Calculated properties

r2SCAN+rVV10 run on C24H32N10O10Zn [P-1, No. 2] finished: volume = 8.9 Å³/atom
r2SCAN meta-GGA run on Au5AlSn [C2/c, No. 15] finished: volume = 19.7 Å³/atom
r2SCAN meta-GGA run on Na2GdIO6 [P2_1/c, No. 14] finished: volume = 12.9 Å³/atom
r2SCAN meta-GGA run on CaSeO3 [P2_1/c, No. 14] finished: volume = 14.2 Å³/atom